DFT results

With r2SCAN, we obtain for Au₅Mg₄Sn (space group P4/mmm, #123) a reflectance (450 nm) of 81 %, a reflectance (550 nm) of 84 %, a reflectance (633 nm) of 85 % and a reflectance (650 nm) of 84 %. Calculations on C₃H₆F₃O₃SSe₂ (space group P1̄, #2) with HSE06 yield a calculated band gap of 1.9 eV.